Compound; Symmetry; Functional; Surface energy [J/m²]; Work function [eV]
Hf2OsZn; Fm-3m, no. 225; r²SCAN, for its lowest face; 1.82; 4.30